At the PET-OMAD-S (machine-learned potential) level, Zr3Ti3C2N4 [Pmm2] (remark: without LO-TO splitting) shows a highest phonon wavenumber at q = 0 (without LO–TO splitting) of 672 cm^-1. At the PET-MAD-S 1.6 (machine-learned potential) level, BiAg2SbSe4 [Cmme] shows a cell volume per atom of 24.6 Å³/atom. According to HSE06+D3, tetrafluoroethene [P21/c] (pressure: 6 GPa) has a cell volume per atom of 10.0 Å³/atom. At the r²SCAN0 level, double perovskite strontium aluminum tantalate [Fm-3m] (biaxial ε_∥ = +0.5%, (110) plane) shows a computed E_g (direct) of 6.191 eV and a median energy of optical excitations of 12.35 eV. According to DD-r²SCANH, krypton [Fm-3m] has a computed E_g (direct) of 12.18 eV. In the lab, Kr (solid, Fm-3m) shows a band gap of 11.62 eV (4.2 K, exciton absorption series limit). At the PBEsol level, NiMoTi2 [Fm-3m] shows an average DOS within approximately ±0.2 eV of the Fermi level of 0.533 states/eV per atom and a Fermi-surface average of v_F of 3.451 10⁵ m/s. At the r²SCAN+D3(BJ)-ATM level, AgLi2NaI4 [Ama2] shows a reciprocal of the direction-averaged inverse hole effective mass of 0.844 m_0 and a relative energy E_rel (reference: I-42m ordering) of -1.554 meV per atom. At the r2SCAN level, ordered La2Zn0.5Cd0.5As4 [I-42m] (+1.5% uniaxial deformation along [100]) shows an average DOS within approximately ±0.4 eV of the Fermi level of 0.248 states/eV per atom, an elastic strain energy of 2.086 meV per atom and a uniaxial normal stress (compression negative) of 1.778 GPa. At the PET-OMat-S (machine-learned potential) level, SC16 gallium(III) arsenide [Pa-3] (+2.4% (001) biaxial strain, out-of-plane dimension fixed) shows an elastic strain energy of 10.22 meV per atom and a mean biaxial stress (tension positive) of 2.959 GPa. According to MS-B86bl, Ga6P2AsSb3 [P3m1] (-1% biaxial strain in the (0001) plane) has a cell volume per atom of 24.9 Å³/atom. At the r²SCAN+rVV10 level, ordered Hf0.5Zr0.5CuGa [P-6m2] (P-6m2 ordering, 75% unlike pairs) shows a computed bandgap energy of 0.00 eV. At the TASK level, HgPtF6 [R-3] shows an electron effective mass of 1.96 m_0. At the r2SCAN level, Zn4CuBa5 [P4/mmm] shows a density of 5.067 g/cm3, an average nearest-neighbor distance of 3.494 Å, a cell length a of 4.021 Å, a c of 20.50 Å and an average Cu-site bond length (8 nearest neighbors) of 3.447 Å. At the vdW-DF-cx level, 3R-molybdenum diselenide (+1% uniaxial deformation along [0001]) shows an electron effective mass of 0.62 m_0. As measured, MoSe2 (P63/mmc) has an electron mass of 0.8 m_e (monolayer). At the r²SCAN+D3(BJ) level, NbWS2Se2 [P-3m1] shows a cell length a of 3.311 Å, a c of 25.17 Å, a density of 6.934 g/cm3 and an average nearest-neighbor distance of 2.479 Å. According to TASK, hexagonal La2O3 [P-3m1] (+2.4% shear strain between [0001] and [1-100]) (remark: doubtful) has a reciprocal of the direction-averaged inverse hole effective mass of 2.076 m_0. According to PBEsol, Fe2LaBaO5 [P4/mmm] has a cell volume per atom of 12.7 Å³/atom. At the r2SCAN level, TaLiS3 [Pnma] (biaxial ε_∥ = +2%, (010) plane) shows a reciprocal of the direction-averaged inverse hole effective mass of 1.317 m_0. According to LAK, MgAgPS2O2 [C2] has an E_form of -1.54 eV atom⁻¹. According to r2SCAN, Pt3V4Ti [Cmmm] has a cell volume per atom of 14.4 Å³/atom. At the PBEsol level, Zn3S2Se [P63mc] (at 4 GPa) shows a static ε_r of 8.8. At the PBEsol level, ordered MnGa0.2Al0.8 [P4/mmm] (remark: doubtful: the cell is unstable against strain in DFT) shows a second-order elastic constant C11 of 156.0 GPa, a second-order elastic constant C12 of 184.7 GPa, a second-order elastic constant C13 of 158.1 GPa, a second-order elastic constant C33 of 202.3 GPa and a second-order elastic constant C44 of 104.0 GPa. At the PBEsol level, CrTa2TiN4 [R3m] shows a cell volume per atom of 9.7 Å³/atom. According to r2SCAN, Ni3Cd [I4/mmm] has an aggregate compressional wave velocity V_P of 4.971 km s⁻¹, a transverse sound velocity v_t of the polycrystalline aggregate of 2.361 km s⁻¹ and an elastic Debye temperature θ_D of 339.6 K.